Simulation summary

compound & space group & method & volume per atom [Å^3/atom] \\
\hline
ScCrI6 & P-31m & r2SCAN+U+rVV10 & 37 \\
YMnRuC2 & I-4m2 & r²SCAN & 13 \\